CsW₃O₉ [P6/mmm] by r²SCAN → current spin polarisation (positive for majority spin) 0.0 %, smallest principal plasma frequency 2.82 eV, maximum plasma frequency over all directions 4.70 eV, resistivity × mean free path (ρλ) 31.7 10⁻¹⁶ Ω m², ρλ along the best axis 18.5 10⁻¹⁶ Ω m², ρ0λ along the worst transport axis 49.4 10⁻¹⁶ Ω m²
Ta₂NbSe₂ [I4/mmm] by r²SCAN → current spin polarisation (positive for majority spin) 0.0 %, smallest principal plasma frequency 1.76 eV, maximum plasma frequency over all directions 5.28 eV, resistivity × mean free path (ρλ) 18.2 10⁻¹⁶ Ω m², ρλ along the best axis 12.8 10⁻¹⁶ Ω m², ρ0λ along the worst transport axis 109.0 10⁻¹⁶ Ω m²
Li₂RhIr [Pnma] by r²SCAN+rVV10 → current spin polarisation (positive for majority spin) 0.0 %, r.m.s. velocity on the Fermi surface 6.70 10⁵ m/s, smallest principal plasma frequency 0.46 eV, resistivity × mean free path (ρλ) 8.1 10⁻¹⁶ Ω m², ρλ along the best axis 4.9 10⁻¹⁶ Ω m², maximum plasma frequency over all directions 9.18 eV
ZrCuGa₂ [P4/mmm] by r²SCAN → current spin polarisation (positive for majority spin) 0.0 %, smallest principal plasma frequency 4.75 eV, maximum plasma frequency over all directions 5.58 eV, resistivity × mean free path (ρλ) 14.6 10⁻¹⁶ Ω m², ρλ along the best axis 11.4 10⁻¹⁶ Ω m², ρ0λ along the worst transport axis 17.0 10⁻¹⁶ Ω m²
ScCoC2 [P4/nmm] by r²SCAN → current spin polarisation (positive for majority spin) 0.0 %, smallest principal plasma frequency 2.50 eV, maximum plasma frequency over all directions 3.34 eV, average resistivity–mean free path product 32.5 10⁻¹⁶ Ω m², ρλ along the best axis 24.5 10⁻¹⁶ Ω m², ρ0λ along the worst transport axis 38.7 10⁻¹⁶ Ω m²
NbRh2B2 [Cc] by r²SCAN → current spin polarisation (positive for majority spin) 0.0 %, smallest principal plasma frequency 1.52 eV, maximum plasma frequency over all directions 2.64 eV, resistivity × mean free path (ρλ) 27.9 10⁻¹⁶ Ω m², ρλ along the best axis 18.8 10⁻¹⁶ Ω m², ρ0λ along the worst transport axis 44.6 10⁻¹⁶ Ω m²
Mn₂AgAu [I4/mmm] by r²SCAN → current spin polarisation (positive for majority spin) 0.0 %, smallest principal plasma frequency 5.22 eV, maximum plasma frequency over all directions 5.24 eV, resistivity × mean free path (ρλ) 13.1 10⁻¹⁶ Ω m², ρλ along the best axis 12.7 10⁻¹⁶ Ω m², ρ0λ along the worst transport axis 13.3 10⁻¹⁶ Ω m²
Zr₂NCl₂ [P3̄m1] by r²SCAN+rVV10 → current spin polarisation (positive for majority spin) 0.0 %, r.m.s. velocity on the Fermi surface 7.60 10⁵ m/s, smallest principal plasma frequency 0.44 eV, resistivity × mean free path (ρλ) 20.5 10⁻¹⁶ Ω m², ρλ along the best axis 13.7 10⁻¹⁶ Ω m², maximum plasma frequency over all directions 5.26 eV
Zr₃Rh₄ [R3̄] by r²SCAN → current spin polarisation (positive for majority spin) 0.0 %, smallest principal plasma frequency 2.44 eV, maximum plasma frequency over all directions 2.61 eV, resistivity × mean free path (ρλ) 22.2 10⁻¹⁶ Ω m², ρλ along the best axis 21.1 10⁻¹⁶ Ω m², ρ0λ along the worst transport axis 22.8 10⁻¹⁶ Ω m²
ScFeGe [P6̄2m] by r²SCAN → current spin polarisation (positive for majority spin) 0.0 %, smallest principal plasma frequency 0.49 eV, maximum plasma frequency over all directions 0.76 eV, resistivity × mean free path (ρλ) 164.9 10⁻¹⁶ Ω m², ρλ along the best axis 109.0 10⁻¹⁶ Ω m², ρ0λ along the worst transport axis 221.7 10⁻¹⁶ Ω m²
Os₂BeSi [Fm3̄m] by r²SCAN → current spin polarisation (positive for majority spin) 0.0 %, smallest principal plasma frequency 8.93 eV, maximum plasma frequency over all directions 8.93 eV, resistivity × mean free path (ρλ) 5.4 10⁻¹⁶ Ω m², ρλ along the best axis 5.4 10⁻¹⁶ Ω m², ρ0λ along the worst transport axis 5.4 10⁻¹⁶ Ω m²
Y₅In₂As [Ama2] by r²SCAN → current spin polarisation (positive for majority spin) 0.0 %, smallest principal plasma frequency 0.82 eV, maximum plasma frequency over all directions 0.95 eV, resistivity × mean free path (ρλ) 100.1 10⁻¹⁶ Ω m², ρλ along the best axis 89.8 10⁻¹⁶ Ω m², ρ0λ along the worst transport axis 109.9 10⁻¹⁶ Ω m²